With RPBE ΔSCF on r²SCAN+rVV10 geometries, we obtain for a Sb atom (bonded to 3 Cu of the surface) of reacted SbI3 (split into Sb (on Cu) and 3 × I (on Cu)) on clean (111) surface of copper (adsorbed at an areal density of 1.14/nm²) (remark: its lab check passed, but had no case like this; its calibration, in a metal, may not carry over; other products may be lower) a Sb 3d5/2 core-level binding energy relative to EF (calibrated against one experimental peak) of 527.10 eV.